Q: What does HSEsol+SOC give for a (0 0 1)-oriented CaMgGe surface (Pnma) (12.4 Å film)?
A: The E_vac − E_VBM is 2.66 eV.

Task: estimate the HISS result for the (11-20) surface of Ba4CaTe5 (R-3m) (4.8 Å film).
Answer: E_vac − E_VBM 5.15 eV

Q: What does DFT-LDA give for the (010) surface of InHBr (C2/m) (13.1 Å film)?
A: The E_vac − E_VBM is 5.67 eV.

Q: What does rev-vdW-DF2 give for a thin (11-20)-oriented layer of HfTe (about 7 Å thick, with Se for the outermost Te)?
A: The E_vac − E_VBM is 3.77 eV.

Task: estimate the r2SCAN meta-GGA result for the (010) surface of In3AsS3 (Cm) (4.0 Å film) (remark: doubtful).
Answer: E_vac − E_VBM 6.00 eV

Q: What does DFT (PBEsol) give for a (1 1 0)-oriented Pb4SSe2Te surface (P4/mmm) (15.4 Å film)?
A: The E_vac − E_VBM is 4.29 eV.

Q: What does DFT (PBEsol) give for a (0 1 0)-oriented Ba2SiO4 surface (P21/m) (5.7 Å film)?
A: The E_vac − E_VBM is 4.47 eV.

Q: What does r2SCAN meta-GGA give for a (10-10)-oriented K2MnGeF6 surface (R-3) (3.5 Å film)?
A: The E_vac − E_VBM is 4.92 eV.

Q: What does DFT-LDA give for the (111) surface of K2GeF6 (Fm-3m) (14.2 Å film)?
A: The E_vac − E_VBM is 8.24 eV.

Task: estimate the DFT (PBEsol) result for a (11-20)-oriented GaAlAsSb surface (R3m) (10.4 Å film).
Answer: E_vac − E_VBM 4.86 eV

Q: What does WC give for the (001) surface of InP (P42/mnm) (18.7 Å film)?
A: The E_vac − E_VBM is 5.07 eV.
In the lab, InP (phase not stated) shows an ionisation energy of 5.69 eV (photothreshold).

Q: What does r2SCAN meta-GGA give for a (0 1 0)-oriented Co2P2O7 surface (P21/c) (14.5 Å film) (remark: not the ground state)?
A: The E_vac − E_VBM is 6.18 eV.

Task: estimate the r2SCAN meta-GGA result for the (110) surface of CuAsO4 (I41md) (6.7 Å film).
Answer: E_vac − E_VBM 7.92 eV

Task: estimate the r2SCAN meta-GGA result for a (11-20)-oriented SrZnO2 surface (R-3m) (5.7 Å film).
Answer: E_vac − E_VBM 4.51 eV

Task: estimate the r2SCAN meta-GGA result for a (1 0 0)-oriented In5P2As3 surface (C2) (19.0 Å film).
Answer: E_vac − E_VBM 4.85 eV

Task: estimate the DFT-LDA result for a (1 1 0)-oriented Ti2FePtSb2 surface (I-42d) (6.4 Å film).
Answer: E_vac − E_VBM 4.46 eV